DFT results

compound & case & theory & remark & net charge on H by Bader partitioning [e] \\
\hline
H_i in amorphous InGaZnO$_{4}$ with a low mass density of 5.53 g/cm³ & H bound to a pair of Zn atoms at distances of 1.78 and 1.80 Å, q = 0, no O closer to H than the one at 2.46 Å & DFT-r2SCAN & a learned potential made the glass & -0.21 \\